Simulation summary

r²SCAN predicts that As on Te's site in alpha-TeO2 (P41212) has a Q_Bader(As), q = +1 of 2.76 e and a Q_Bader(As), q = -1 of 1.87 e.
r2SCAN+rVV10 gives As_O in α-SnO (P4/nmm) a Q_Bader(As), q = -1 of -0.84 e.
r2SCAN+rVV10 gives As_Hf in CdI2-type HfS2 a Q_Bader(As), q = -1 of 0.99 e.
r²SCAN predicts that As_i in zinc blende CdS (remark: the guest may have taken a host atom's site) has a Q_Bader(As), q = +3 of 0.91 e and a Q_Bader(As), q = -1 of -0.25 e.
r²SCAN predicts that As_F in alpha-CaF2 has a Q_Bader(As), q = -2 of -1.92 e.
r2SCAN+rVV10 predicts that As on S's site in Ge4Se3S (P-1) (an ordered alloy) has a Q_Bader(As), q = 0 of -0.54 e and a Q_Bader(As), q = -1 of -0.63 e.
r²SCAN gives As on Zr's site in ZrO2 (Pca21) a Q_Bader(As), q = +1 of 2.80 e and a Q_Bader(As), q = -1 of 1.85 e.
r²SCAN gives As_Ti in rhombohedral Pb2ZrTiO6 (R3m) a Q_Bader(As), q = +1 of 2.86 e and a Q_Bader(As), q = -1 of 1.85 e.